Simulation summary

When inverse spinel MgGa2O4 [Imma, orthorhombic] is calculated with r2SCAN, the enthalpy of formation is -2.4 eV per atom.

When half-Heusler TiNiSi is calculated with r2SCAN, the enthalpy of formation is -0.8 eV per atom.

When RbAcSn2O6 [Cm, monoclinic] is calculated with r2SCAN, the enthalpy of formation is -2.3 eV per atom.

When RhInSn [F-43m, cubic] is calculated with r2SCAN, the enthalpy of formation is -0.4 eV per atom.

We ran r2SCAN on CaIn2O4 [C2/m] and found that its enthalpy of formation is -2.2 eV per atom.

When Ti2ZnN [P63/mmc, hexagonal] is calculated with r2SCAN, the enthalpy of formation is -1.1 eV per atom.

In the lab, USi2 (phase not stated) shows a formation enthalpy of -31.1 kcal/mol (298 K). When AlB2-type USi2 is calculated with r2SCAN, the enthalpy of formation is -0.4 eV per atom.

When CdTh2N2 [I4/mmm, tetragonal] is calculated with r2SCAN, the enthalpy of formation is -1.4 eV per atom.

When rosiaite-type PbSb2O6 is calculated with r2SCAN, the enthalpy of formation is -1.6 eV per atom.

We ran r²SCAN+D4 on Hg(SCN)Cl [Pnma] and found that its enthalpy of formation is -0.1 eV per atom.

When Nb4Pd [Fmmm, orthorhombic] is calculated with r²SCAN+rVV10, the enthalpy of formation is -0.1 eV per atom.

We ran r²SCAN+rVV10 on LaH [Fm-3m, cubic] and found that its enthalpy of formation is -0.5 eV per atom.